First-principles data

With BEEF-vdW on rescaled rev-vdW-DF2 geometries, we obtain for substitutional Sc on the Ni site 0.7 Å below the Ni-terminated δ-Ni2Si(100) surface (c > a > b cell setting, Sc does not stay on the site when relaxed) (remark: the same calculation in rev-vdW-DF2 missed its lab check on pure metals; the clean slab may be magnetic; run without spin, though it may be magnetic) a formation energy of substitutional Sc on the Ni site, referenced to solid Sc and ferromagnetic solid Ni of -0.19 eV.